tetragonal BaAgSeF (P4/nmm), Se 3d core-level photoemission, reference: 2H-NbSe2, in space group 194; r²SCAN; binding energy E_B (E_VBM = 0): 53.25 eV; core-level shift: 0.15 eV; initial-state shift: -0.49 eV; final-state screening contribution to the chemical shift: 0.64 eV
beta-SnSe, Sn 3d core-level photoemission, reference: white tin, in space group 141; r²SCAN; binding energy E_B (E_VBM = 0): 485.63 eV; core-level shift: 0.73 eV; initial-state shift: 0.07 eV; final-state screening contribution to the chemical shift: 0.66 eV
monoclinic CaMoO4 (C2/m), O 1s core-level photoemission; HSE; binding energy E_B (E_VBM = 0): 526.61 eV
trigonal GeSi3O8 (P3_221), O 1s core-level photoemission; HSE; binding energy E_B (E_VBM = 0): 527.66 eV
calciotantite (CaTa4O11), Ta 4f core-level photoemission, reference: tantalum, in space group 229; r²SCAN; binding energy E_B (E_VBM = 0): 23.53 eV; core-level shift: 1.93 eV; initial-state shift: 0.15 eV; final-state screening contribution to the chemical shift: 1.78 eV
B3 AlP, P 2p core-level photoemission, reference: CoP, in space group 62; r²SCAN; binding energy E_B (E_VBM = 0): 127.20 eV; core-level shift: -2.30 eV; initial-state shift: -3.10 eV; final-state screening contribution to the chemical shift: 0.80 eV
trirutile Ta2VO6, Ta 4f7/2 core-level photoemission; HSE; binding energy E_B (E_VBM = 0): 25.23 eV
cubic InAl3P4 (P-43m), P 2p core-level photoemission, reference: CoP, in space group 62; r²SCAN; binding energy E_B (E_VBM = 0): 127.30 eV; core-level shift: -2.20 eV; initial-state shift: -2.86 eV; final-state screening contribution to the chemical shift: 0.67 eV
Ba2In2O5 (Ima2), O 1s core level; HSE; binding energy E_B (E_VBM = 0): 526.84 eV
β-Y2Si2O7 (C2/m), Y 3d core level, reference: yttrium, in space group 194; r²SCAN; binding energy E_B (E_VBM = 0): 155.32 eV; core-level shift: -0.48 eV; initial-state shift: -3.31 eV; final-state screening contribution to the chemical shift: 2.83 eV
monoclinic Zn3Se2S (Cc), Zn 2p core-level photoemission, reference: zinc, in space group 194; r²SCAN; binding energy E_B (E_VBM = 0): 1021.15 eV; core-level shift: -0.65 eV; initial-state shift: -1.82 eV; final-state screening contribution to the chemical shift: 1.16 eV
cubic BaZrO3 (Pm-3m), Zr 3d core level, reference: zirconium, in space group 194; r²SCAN; binding energy E_B (E_VBM = 0): 179.17 eV; core-level shift: 0.37 eV; initial-state shift: -1.86 eV; final-state screening contribution to the chemical shift: 2.23 eV
Ge4Te3Se (R3m), Te 3d5/2 core level; HSE; binding energy E_B (E_VBM = 0): 569.66 eV
stannite Cu2HgGeS4 (I-42m), Hg 4f7/2 core-level photoemission; HSE; binding energy E_B (E_VBM = 0): 98.61 eV
tetragonal GeS2 (I-42d), S 2p3/2 core-level photoemission; HSE; binding energy E_B (E_VBM = 0): 160.25 eV
spinel Ni2GeO4, Ge 3d5/2 core-level photoemission; r2SCAN+U; binding energy E_B (E_VBM = 0): 30.66 eV